{"formula": "MnPd4", "sg": "I4/m", "xc": "r²SCAN, with independent particles", "k (film, λ = 193 nm)": 1.62, "Re(ñ) of the film at 193 nm": 0.95, "film thickness required to reach an optical density of 3 at 193 nm [nm]": 70}
{"formula": "BiIn2P", "sg": "I-42d", "xc": "r²SCAN+rVV10, with independent particles", "k (film, λ = 193 nm)": 2.17, "Re(ñ) of the film at 193 nm": 0.99}